First-principles data

According to r2SCAN+rVV10, triclinic Mg8O7F2 (P-1) has a G-modulus of 93.2 GPa and a Young's modulus E of 225 GPa.
At the r2SCAN meta-GGA level, tetragonal RbKInGa2 (I4/mmm) shows a G-modulus of 14 GPa and a Young's modulus E of 35 GPa.
According to r2SCAN+rVV10, CrOBr (Pmmn) has a G-modulus of 33.5 GPa and a Young's modulus E of 82.1 GPa.
According to r2SCAN+rVV10, LaCuGa2 (Cmcm) has a G-modulus of 48 GPa and a Young's modulus E of 121 GPa.
According to r2SCAN+U, triclinic Pb4Mn3AlO4(BO3)4 (P-1) has a G-modulus of 34 GPa and a Young's modulus E of 88 GPa.
At the GGA-PBE level, orthorhombic MgB2C2 (Pbcn) shows a G-modulus of 102 GPa and a Young's modulus E of 250 GPa.
According to r2SCAN meta-GGA, hexagonal BaTi3GaBi4 (P6/mmm) (no spin) has a G-modulus of 7 GPa and a Young's modulus E of 20 GPa.
According to r2SCAN+rVV10, BaLaTl2 (Fm-3m) has a G-modulus of 16.1 GPa and a Young's modulus E of 42.7 GPa.
According to GGA-PBE, cubic VPt3 (Pm-3m) (no spin) has a G-modulus of 97 GPa and a Young's modulus E of 258 GPa.
According to r2SCAN meta-GGA, orthorhombic CrBeB (Pnma) has a G-modulus of 197.9 GPa and a Young's modulus E of 443 GPa.
At the r2SCAN meta-GGA level, Co2AlB (Fm-3m) shows a G-modulus of 80 GPa and a Young's modulus E of 217 GPa.
According to r2SCAN meta-GGA, Lu2CrFeSi4 (Amm2) has a G-modulus of 76 GPa and a Young's modulus E of 190 GPa.
At the r2SCAN+rVV10 level, orthorhombic K2NiO2 (Immm) shows a G-modulus of 35 GPa and a Young's modulus E of 91 GPa.
At the r2SCAN+rVV10 level, orthorhombic K2NaInAs2 (Ibam) shows a G-modulus of 15 GPa and a Young's modulus E of 37 GPa.
According to GGA-PBE, orthorhombic NiBe2B (Pnma) has a G-modulus of 100 GPa and a Young's modulus E of 253 GPa.
At the r2SCAN+rVV10 level, monoclinic thallium phosphide (P21/c) shows a G-modulus of 7 GPa and a Young's modulus E of 19 GPa.
At the r2SCAN meta-GGA level, monoclinic WReNi2Ir2 (P21/m) shows a G-modulus of 145 GPa and a Young's modulus E of 379 GPa.
According to r2SCAN meta-GGA, tetragonal TiCrGe (I4/mmm) has a G-modulus of 75 GPa and a Young's modulus E of 186 GPa.
At the r2SCAN meta-GGA level, cubic Mn3AlC (Pm-3m) shows a G-modulus of 78 GPa and a Young's modulus E of 192 GPa.
At the GGA-PBE level, tetragonal caustic soda (I4/m) shows a G-modulus of 5 GPa.
According to r2SCAN meta-GGA, cubic Ru2MnSb (Fm-3m) has a G-modulus of 107 GPa and a Young's modulus E of 274 GPa.
At the GGA-PBE level, NbIr3 (Pm-3m) shows a G-modulus of 207.1 GPa and a Young's modulus E of 510 GPa.
At the r2SCAN meta-GGA level, cubic EuRh3C (Pm-3m) shows a G-modulus of 67 GPa and a Young's modulus E of 180 GPa.
According to r2SCAN meta-GGA, monoclinic GdYZr3N5 (Cm) has a G-modulus of 154 GPa and a Young's modulus E of 374 GPa.